Calculated properties

Q: What does r2SCAN+rVV10 give for the (111) surface of cubic bixbyite In2O3, initially clean, following adsorption of 10.1 HCl nm⁻² (1.78 nm^2 surface supercell) (remark: a rebuilt layer, which a real surface needn't reach)?
A: The mean Bader charge before the modification (surface O bonded to 1 H of the added atoms) is -1.26 e, the mean Bader charge after the modification (surface O bonded to 1 H of the added atoms) is -1.28 e, the mean length of the intact back bonds to In before the modification (surface O bonded to 1 H of the added atoms) is 2.161 Å and the mean length of the intact back bonds to In after the modification (surface O bonded to 1 H of the added atoms) is 2.219 Å.

Q: What does r2SCAN+rVV10 give for initially bare Ni(100), after adsorbing 1.0 N per nm² (0.96 nm² cell) (remark: its electronic state is in doubt)?
A: The mean Bader charge before the modification (surface Ni bonded to 1 N of the added atoms) is -0.01 e, the mean Bader charge after the modification (surface Ni bonded to 1 N of the added atoms) is 0.20 e, the mean length of the intact back bonds to Ni before the modification (surface Ni bonded to 1 N of the added atoms) is 2.432 Å and the mean length of the intact back bonds to Ni after the modification (surface Ni bonded to 1 N of the added atoms) is 2.470 Å.

Q: What does r2SCAN+rVV10 give for hydroxylated α-Al2O3(0001), with 15.3 bridging OH per nm², after replacing 5.1 OH per nm² by F (1.37 nm² cell)?
A: The mean Bader charge before the modification (surface Al bonded to 1 F of the added atoms) is 2.60 e, the mean Bader charge after the modification (surface Al bonded to 1 F of the added atoms) is 2.61 e, the mean length of the intact back bonds to O before the modification (surface Al bonded to 1 F of the added atoms) is 1.896 Å and the mean length of the intact back bonds to O after the modification (surface Al bonded to 1 F of the added atoms) is 1.887 Å.

Q: What does r2SCAN+rVV10 give for S/Mo(110) with 7.2 S atoms nm⁻² adsorbed on the originally clean surface (0.84 nm^2 surface supercell)?
A: The mean Bader charge before the modification (surface Mo bonded to 1 S of the added atoms) is -0.07 e, the mean Bader charge after the modification (surface Mo bonded to 1 S of the added atoms) is 0.29 e, the mean length of the intact back bonds to Mo before the modification (surface Mo bonded to 1 S of the added atoms) is 2.695 Å and the mean length of the intact back bonds to Mo after the modification (surface Mo bonded to 1 S of the added atoms) is 2.708 Å.

Task: estimate the r2SCAN+rVV10 result for initially clean m-HfO2(-111) after O → 2 Cl exchange at 6.9 O sites per nm² (1.31 nm^2 surface supercell) (remark: a rebuilt layer, which a real surface needn't reach).
Answer: mean Bader charge before the modification (surface Hf bonded to 2 Cl of the added atoms) 2.69 e, mean Bader charge after the modification (surface Hf bonded to 2 Cl of the added atoms) 2.65 e, mean length of the intact back bonds to O before the modification (surface Hf bonded to 2 Cl of the added atoms) 2.175 Å and mean length of the intact back bonds to O after the modification (surface Hf bonded to 2 Cl of the added atoms) 2.104 Å

Q: What does r2SCAN+rVV10 give for InP(110) slab, initially bare, with F surface coverage of 2.7 atoms per square nanometre (1.47 nm^2 surface supercell) (remark: a rebuilt layer, which a real surface needn't reach)?
A: The mean Bader charge before the modification (surface P bonded to 2 F of the added atoms) is -0.82 e and the mean Bader charge after the modification (surface P bonded to 2 F of the added atoms) is 1.49 e.

Task: estimate the r2SCAN+rVV10 result for Cl/Ag(111) with 13.9 Cl atoms nm⁻² adsorbed on the originally clean surface (0.86 nm^2 surface supercell) (remark: a rebuilt layer, which a real surface needn't reach).
Answer: mean Bader charge before the modification (surface Ag bonded to 1 Cl of the added atoms) 0.02 e, mean Bader charge after the modification (surface Ag bonded to 1 Cl of the added atoms) 0.13 e, mean length of the intact back bonds to Ag before the modification (surface Ag bonded to 1 Cl of the added atoms) 2.880 Å and mean length of the intact back bonds to Ag after the modification (surface Ag bonded to 1 Cl of the added atoms) 2.884 Å

Task: estimate the r2SCAN+rVV10 result for hydroxylated rutile SnO2(110), with 4.7 terminal OH and 4.7 bridging OH per nm², after adsorbing 0.8 HCl per nm² (1.29 nm^2 surface supercell) (remark: sensitive to the slab's thickness).
Answer: mean Bader charge before the modification (surface O bonded to 1 H of the added atoms) -1.24 e and mean Bader charge after the modification (surface O bonded to 1 H of the added atoms) -1.26 e